rMS-RPBEl predicts that tetragonal Sr4InAu3N4 (space group I4mm) (remark: doubtful: it includes the strain energy of another functional's geometry) has a formation enthalpy of -0.13 eV per atom.

WC predicts that a S_B center in hexagonal vanadium diboride (substituted fraction x = 1/16) has a N(E) within ~0.4 eV of EF of 0.548 states/eV per atom.

r²SCAN gives a Ge_Si center in orthorhombic TiPdSi (space group Pnma) (substituted fraction x = 1/8) a lattice parameter along the a axis of 6.345 Å, a b of 3.778 Å, a c-axis length of 7.406 Å, a mean dopant–neighbour distance over the 9 closest atoms of 2.614 Å and a relative change in volume per atom of 0.657 %.

r²SCAN gives In2HfSiO7 (space group Cm) a formation enthalpy of -2.67 eV per atom.

HSE gives a neutral Va_Se center (site 2 of 4) in monoclinic Mg2Cd3SSe4 (space group Cm) (supercell size: 30 atoms) a computed maximum gap around the Fermi energy of 2.239 eV and a computed highest occupied to lowest unoccupied eigenvalue gap of 2.239 eV.

LDA gives a 2D sheet of CdCl2-type cobalt chloride (3-layer-thick film) a WF of 6.08 eV.

r²SCAN predicts that hexagonal strontium nickelate(10-10) surface (space group P6_3mc) (18.5 Å thick film) has an ionization potential of 4.48 eV.

r²SCAN gives hexagonal Sc4As3Te (space group P6_3/mmc) a N(E) within ~0.4 eV of EF of 0.318 states/eV per atom.